HSE06 hybrid DFT run on wurtzite GaN with Mg on 4.17% of the cation sites and Si on 4.17% of the cation sites, stress-free, one quasi-random Ga44Mg2Si2N48 cell (remark: not checked against measurements) finished: open-circuit longitudinal sound velocity along the c axis = 8.26 km s⁻¹
r2SCAN meta-GGA run on a-In2O3, O atom (bonded to 3 In; 3.07 Å from the defect) (the lower in shift of 2 such) at an O vacancy holding one H (charge +1; as H on metal; the missing O was bonded to 4 In; nearest metals In at 1.9 Å, In at 2.2 Å, In at 2.3 Å, In at 2.5 Å and In at 3.7 Å) (remark: not checked against measurements; a learned potential made the glass; without the cell's charged background, about 0.2 eV higher per unit of positive charge; with the core hole its sign may differ) finished: O 1s binding energy shift in the initial-state approximation, relative to the O mean in the pristine film = -0.15 eV, initial-state chemical shift of the O 1s XPS binding energy from the same atom's defect-free value = 0.11 eV
rev-vdW-DF2 run on CH3OH on ethylbenzene-modified Ru(10-15) (1.8 ethylbenzene molecules nm⁻²), 1.69 nm² cell, PhEt: ethylbenzene (remark: this method missed its lab check on clean surfaces) finished: adsorbate binding energy (negative = attractive) = -0.65 eV
r2SCAN+rVV10 run on amorphous Al2O3 with 7.2×10¹⁴ OH/cm², H2 adsorbed on a full inhibitor layer of methanesulfonic acid (bound by MeSO3H + OH* → CH3SO3* + H2O; 3.6 per nm²), A = 1.11 nm² per cell (remark: one patch of a glass that a learned potential made; the reference surface relaxed to a lower form; the slab has a lower form) finished: d_min(H_molecule–O_surface) = 2.76 Å, Bader charge of the adsorbate = 0.00 e
rev-vdW-DF2 run on the reaction AlClI3* → AlClI2* + I* on Al-terminated γ-TiAl(110) (remark: this method missed its lab check; a bond is so stretched that an adsorbate may be little more than its pieces; only an estimate, as no saddle converged) finished: E_a from the adsorbed reactant = 0.02 eV
transition-state theory on rev-vdW-DF2//r2SCAN+rVV10 run on otherwise H-passivated Si(001)-2×1 surface, reaction H* + Cl* → HCl(g) (recombinative desorption) at neighbouring atoms of two dimers in one row (Si-H and Ge-Cl), A = 2.36 nm² per surface cell (remark: r2SCAN+rVV10 missed its lab check on barriers; a lower path may exist; the saddle may be that of another motion) finished: log10 k (k in s⁻¹) at 400 °C = -3.3, log10 k (k in s⁻¹) at 600 °C = 0.8, log10 k (k in s⁻¹) at 800 °C = 3.4, log10 k (k in s⁻¹) at 1000 °C = 5.2
r2SCAN-D4//PBE0-D3(BJ) run on gas-phase reaction V(NEt2)4 + NH3 → V(NH2)(NEt2)3 + HNEt2 (remark: not checked against measurements) finished: molar enthalpy of reaction, Δ_rH_m, at 298 K = 11.3 kJ/mol
r2SCAN on HSE06 geometries run on alpha-quartz O2Si (P3_221, trigonal), B dopant on a Si site (B_Si), charge 0, spin 1/2, about C1 symmetry, nucleus: Si with 4 O at 1.60 to 1.66 Å, 1.66 Å from the atom with the most spin finished: net spin within the atom's Voronoi cell = -0.006 electrons
HSE06 on r2SCAN geometries run on amorphous InGaZnO4 cooled from the melt at 270 K/ps, In atom (bonded to 6 O; to 5 O without the defect; 2.91 Å from the defect) at interstitial H (charge -1; as a hydroxyl; nearest metals Zn at 2.1 Å, Ga at 2.3 Å, Ga at 2.5 Å, In at 2.9 Å and In at 3.2 Å) (remark: such values missed their lab check, which had only other elements; a learned potential made the glass; metals trap two of the electrons, and in HSE06 such forms are almost never as stable as charge +1; includes a lasting rearrangement of the glass) finished: indium-115 quadrupolar coupling C_Q = 156 MHz
r2SCAN-D4//PBE0-D3(BJ) run on gas-phase reaction Li(NEt2) → LiH + EtN=CHMe (remark: not checked against measurements; the saddle lies below the separated products) finished: single-step barrier height in enthalpy at 298 K = 80.5 kJ/mol
HSE06-D3(BJ)//r2SCAN+rVV10 with a ωB97M-V cluster correction run on otherwise chlorine-terminated Si(001)-2×1 surface, reaction In(CH3)3(g) → In(CH3)2* + CH3* (dissociative adsorption) at the two atoms of one dimer (bare Si and bare Si), in-plane supercell area of 2.36 nm² (remark: not checked against measurements) finished: ΔE_rxn (separated reactants → product) = -3.56 eV
r2SCAN meta-GGA run on O vacancy holding one H in amorphous Ga-Zn oxide (Ga:Zn = 2:1), +1 charge state, H–Ga and H–Zn bond lengths 1.65 and 1.69 Å, shortest H···O distance 2.63 Å (remark: a learned potential made the glass; this method's wavenumbers just missed their lab check) finished: highest harmonic vibrational frequency of H = 1792 cm-1, Bader charge of H = -0.46 e
r2SCAN + Boltzmann transport run on CaNNi (P4_2/mmc, tetragonal) (remark: this method missed its lab check) finished: ρ_ph along the a axis at 673 K = 7.57 uOhm cm, electrical resistivity due to phonon scattering at 673 K, current along c = 317 uOhm cm, phonon-limited electrical resistivity at 673 K, averaged over directions = 11.2 uOhm cm
LC-ωPBE-D3(BJ)/SMD//B3LYP-D4 run on GeH(SiH3)F-H + HF (Ge-H cleavage in water, SiGe cluster model), 3 extra explicit H2O, [etchant] = 1 M, direct, adduct-free alternative to the lowest pathway found (remark: this method missed its lab check; ωB97M-V's barriers for Ge and SiGe are far above those from measured etch rates) finished: Gibbs free energy barrier at 25 °C (largest rise from the reactants or any preceding minimum) = 130.8 kJ/mol
r2SCAN+rVV10 run on wurtzite AlN with 8.33% B and 8.33% Lu on the cation sublattice, unstressed, one Al40B4Lu4N48 SQS, +P to −P along the lowest unconstrained path located, 48 f.u. switched finished: volume per cation site (TS) = 21.35 Å³, c/a ratio at the saddle point = 1.607, computed E_g (at the transition state) = 3.7 eV
DFT-LDA run on orthorhombic Pca2_1 ZrO2 with La and Y on 3.12% and 3.12% of the cation sites and compensating V_O on 1.56% of the O sites, stress-free, one Zr30LaYO63 SQS, homogeneous ferroelectric reversal along the tetragonal-mediated path (remark: not checked against measurements) finished: ferroelectric switching barrier = 33.3 meV per formula unit, energy difference between the reversed and initial states at fixed dopant positions = 24.9 meV per formula unit, ½ΔP on switching, c-axis component = 49.5 μC cm⁻²
r2SCAN+rVV10//rev-vdW-DF2 run on surface reaction MoHOCl2* + H* ⟶ MoOCl2* + H2* on the Mo(110) slab (remark: this method puts whole depositions too far uphill; a pose with a barely broken bond is lower) finished: reaction energy with each species adsorbed separately = 1.03 eV
PBE0-D3(BJ) run on the gas-phase reaction ZnH(NiPr2) → ZnH(NHiPr) + propene (remark: not checked against measurements) finished: single-step barrier height in enthalpy at 298 K = 254.8 kJ/mol, single-step entropy of the transition state relative to the reactants at 298 K and 1 bar = 0 J/(mol K)
r2SCAN meta-GGA run on amorphous Ga-Zn mixed oxide with a molar Ga-to-Zn ratio of 1:2, O atom (bonded to 3 Zn; to 4 Zn without the defect; 3.97 Å from the defect) at an O vacancy holding one H (charge -1; as H on metal; the missing O was bonded to 1 Ga and 3 Zn; nearest metals Zn at 1.5 Å, Zn at 1.6 Å, Zn at 1.8 Å, Zn at 2.0 Å and Zn at 3.3 Å) (remark: not checked against measurements; a learned potential made the glass; metals trap two of the electrons, and in HSE06 such forms are almost never as stable as charge +1; without the cell's charged background, about 0.2 eV higher per unit of positive charge; with the core hole its sign may differ) finished: O 1s binding energy shift in the initial-state approximation, relative to the O mean in the pristine film = -0.70 eV, initial-state chemical shift of the O 1s XPS binding energy from the same atom's defect-free value = -0.35 eV
detailed balance with unit sticking on optB88-vdW//rev-vdW-DF2 run on SiHF3 adsorbate on the Si termination of hexagonal MoSi2(10-11) (remark: the same calculation in rev-vdW-DF2 missed its lab check on binding energies) finished: log₁₀ of the desorption rate coefficient in s⁻¹ at 200 °C = 12.3, log₁₀ of the desorption rate coefficient in s⁻¹ at 300 °C = 12.7, log₁₀ of the desorption rate coefficient in s⁻¹ at 400 °C = 12.9
scalar-relativistic LDA run on P + Hf system (two neutral atoms in free space), lowest-energy state found, zero impact parameter, as a function of c.m. collision energy (remark: not checked against measurements) finished: minimum approach distance at an energy of 300 eV = 0.798 Å, minimum approach distance at an energy of 1000 eV = 0.566 Å, minimum approach distance at an energy of 3000 eV = 0.3979 Å
DFT (PBEsol) run on Al-doped, O-deficient anatase TiO2 (2 Al_Ti + 1 V_O in 8 f.u.), lowest arrangement found, (001) film at -2% biaxial strain, space group P-1, the ideal anatase cell's axes a ≤ b (remark: the same calculation in PBEsol on the r2SCAN+rVV10 structure missed its lab check; the anatase cell is partly reconstructed; functionals give different forms of the anatase cell; its symmetry isn't settled) finished: ε_∞,aa = 5.58, relative permittivity at optical frequencies for E ∥ b = 5.60, cc component of the high-frequency dielectric tensor ε_∞ = 5.63
ωB97X-D3(BJ) run on gaseous GaMe2(PH3)⁻, singlet, anion of: dimethyl(phosphine)gallium finished: zero point energy (ZPE) = 2.559 eV
HSE06 hybrid DFT run on Zr-doped wurtzite AlN with Zr on 12.5% of cation sites and charge-compensating vacancies on 4.17% of cation sites, stress-free, Al40Zr6N48 SQS supercell, one configuration finished: open-circuit longitudinal sound velocity along the c axis = 9.24 km s⁻¹
transition-state theory on optB88-vdW//r2SCAN+rVV10 run on clean Cu(111) surface, reaction RuCp2 → C10H9Ru* + H* (by C-H scission; RuCp2 = bis(cyclopentadienyl)ruthenium) at a full inhibitor layer of acetylacetone (enol) (bound by Hacac → C5H7O2* + ½ H2; 2.7 per nm²), less one molecule per cell,, 1.48 nm² supercell, gas pressure 10 Pa (remark: not checked against measurements; assumes that the H is carried off; the inhibitors move aside, over an unknown barrier; with estimated vibrations) finished: log10 of net reaction events per site per second at 150 °C, disregarding competing reactions = -4.7, log10 of net reaction events per site per second at 250 °C, disregarding competing reactions = -3.5, log10 of net reaction events per site per second at 350 °C, disregarding competing reactions = -2.9
harmonic transition-state theory on rev-vdW-DF2 run on splitting of chemisorbed SiCl3I into adsorbed SiCl3 and an iodine adatom on Si-terminated CoSi2(111) (remark: this method missed its lab check on barriers) finished: decadic logarithm of the forward rate coefficient in s⁻¹ at 200 °C = 7.7, decadic logarithm of the forward rate coefficient in s⁻¹ at 300 °C = 8.6, decadic logarithm of the forward rate coefficient in s⁻¹ at 400 °C = 9.2, lg(k_rev/s⁻¹) at 300 °C, site-normalised, unit coverages = -3.7, base-10 logarithm of the reactive sticking coefficient at 300 °C = -4.3
DD-PBE0 run on fluorine interstitial (F_i) in a-In-Ga-Zn-O with In:Ga:Zn = 2:1:1, fluoride site at q = -1, bond lengths F–Zn 2.10 and 2.19 Å, F–In 2.26 Å, E_F at the CBM, relative to ½F2 (remark: a learned potential made the glass; not checked against measurements; one site in one model) finished: energy of formation for charge state -1 = -3.31 eV
HSE06 hybrid DFT run on O vacancy near the a-Al2O3/ZnO(11-20) interface, 0.5 Å into the amorphous Al2O3 from interface 1, total charge +1, reaction: H in the O vacancy → the vacancy + H on a nearby anion (remark: one path at one site in one model; not checked against measurements) finished: forward activation energy = 2.65 eV, backward barrier = 0.74 eV, reaction energy, ΔE = 1.91 eV
LAK ΔSCF on r2SCAN geometries run on a-InGaZnO (In:Ga:Zn = 3:1:1), In atom (with a share of the trapped electrons; neighbours O at 2.06, 2.27, 2.27 and 2.65 Å; nearest metal Ga at 2.91 Å; 3.59 Å from the defect) at interstitial H (charge -1; as a hydroxyl; nearest metals Ga at 2.4 Å, Zn at 2.7 Å, Ga at 2.8 Å, Zn at 2.8 Å and Zn at 3.0 Å) (remark: not checked against measurements; a learned potential made the glass; it may ionize in a larger cell; metals trap two of the electrons, and in HSE06 such forms are almost never as stable as charge +1; includes a lasting rearrangement of the glass; without the cell's charged background, about 0.2 eV higher per unit of positive charge) finished: In 3d core-level shift (CLS) from the mean In binding energy in the pristine film = -0.79 eV
DD-PBE0 on r2SCAN geometries run on interstitially incorporated Ru in amorphous Ga2O3, q = +3, mean over supercells (remark: not checked against measurements; a learned potential made the glass; a saddle is unconfirmed; a lower path may be missing) finished: effective migration barrier over 10 Å, measured from the lowest site = 4.69 eV
HSE06-D3(BJ)//r2SCAN+rVV10 run on H-precovered 4H-SiC(000-1) surface with bilayer steps, bare only where the reaction needs open sites, reaction C2H4(g) → C2H4* (addition to dangling bonds; one C atom bonds to each site) at two neighbouring atoms of a step's edge (bare Si and bare Si), A = 2.62 nm² per surface cell (remark: not checked against measurements; a structure isn't fully relaxed; its electronic state is in doubt) finished: ΔE_rxn from the separated reactants to the product = -3.77 eV
r2SCAN+rVV10 run on free-standing (100) film of 5 cation layers cut from body-centred tetragonal (P42/mnm) GaN, pristine surface, indexed using lattice parameters 5.5, 5.5 and 3.2 Å (remark: not checked against measurements) finished: surface formation energy (mean of both faces) = 1.5 J/m², energy relative to bulk wurtzite (P63mc) = 449.9 meV per cation, energy of the crystal that it was cut from relative to the bulk wurtzite (P63mc) phase = 125.9 meV per cation, absolute vacuum-level difference between the two surfaces = 0.00 eV